Computed values

PET-OMAD-S (machine-learned potential) run on Mg2Sc6O (Fm-3m, no. 225) (remark: without LO-TO splitting) finished: maximum zone-center phonon frequency (no LO-TO splitting) = 396 cm-1
HSE06 run on BaLaCuO4 (I4mm), +2% biaxial strain in the (001) plane (remark: doubtful: it relaxed to a cell whose proportions differ from the given one's by over 8%) finished: calculated electronic band gap = 0.00 eV
HSE06 run on Sn5Te (C2/m, no. 12) finished: volume per atom = 27.3 A^3/atom
PET-OMat-S (machine-learned potential) run on LaCd2HgSi (I4mm, no. 107) finished: compression modulus = 66 GPa
HSE12 run on SrCa2Te3 (P-3m1) finished: calculated electronic band gap = 2.62 eV
HSE06 run on Mg4SnSe2Te3 (R3m, no. 160) finished: calculated lowest direct bandgap = 1.563 eV, directionally averaged hole effective mass (harmonic mean) = 0.449 m_e
PBEsol run on TaZr2TiN4 (Pmm2, no. 25) finished: ΔEf = -1.70 eV per atom
r2SCAN+D4 run on LiHTe (Ama2, no. 40) finished: lowest optical phonon frequency at Γ (imaginary shown as negative) = 57.96 cm-1, average electronic part of the relative permittivity = 3.760, zero-frequency electronic refractive index (directional average) = 1.939